Crystal & Case & Method & Remark & Result \\
\hline
a shorted capacitor of tetragonal (P4mm) BaTiO3 (001) between Pt(001) electrodes & 17 cation planes thick, ending in BaO, fcc Pt strained to fit the film, abrupt single-domain model, with Ca in place of all the outermost cations at its top interface, polarized away from the top interface, reached by spontaneous reversal from the opposite polarity & PBEsol with a finer k-mesh on r²SCAN+rVV10 geometries & the same calculation in HSE06 missed its lab check & φBn at the interface where P points from the electrode into the film 0.78 eV; n-type SBH (polarization into the interface) 1.01 eV; φBp at the interface where P points from the electrode into the film 1.05 eV; hole injection barrier at the electrode to which the polarization points 0.82 eV \\
Se on Si's site near the interface of pseudomorphic Si0.75Ge0.25 on Si(001) & 2.0 Å into the Si from interface 1, at a site bonded to 4 Si, Fermi level at the VBM of Si0.75Ge0.25, against trigonal Se and Si & HSE06 & one site in one model; not checked against measurements & ΔEf, charge state +2 0.76 eV; ΔEf, charge state +1 1.04 eV; ΔEf, charge state 0 1.68 eV \\